baddeleyite-type HfO2, Ca_{Hf} center, charge -1, spin 1/2, about C1 symmetry, nucleus: O with 3 Hf at 2.04 to 2.19 Å, 2.74 Å from the atom with the most spin
functional: DD-PBE0 on HSE06 geometries
remark: this charge is never the stable one
¹⁷O Fermi contact term: -8.94 MHz
uniaxial hyperfine constant b of the oxygen-17 nucleus (A∥ = a + 2b): -8.16 MHz
∫(ρ↑ − ρ↓) dV over the atom's Voronoi cell: 0.046 electrons

alpha-Al2O3 [R-3c], Ru_{i} center, charge +3, spin 1/2, about C1 symmetry, nucleus: O with 4 Al at 1.88 to 2.17 Å and 1 Ru at 2.05 Å, 2.05 Å from the atom with the most spin
functional: HSE
¹⁷O Fermi contact term: -0.54 MHz
uniaxial hyperfine constant b of the oxygen-17 nucleus (A∥ = a + 2b): -4.76 MHz
e²qQ/h for ¹⁷O: -3.06 MHz
η: 0.36
∫(ρ↑ − ρ↓) dV over the atom's Voronoi cell: 0.030 electrons
l = 1 component of the spin population in the atom's PAW sphere: 0.015 electrons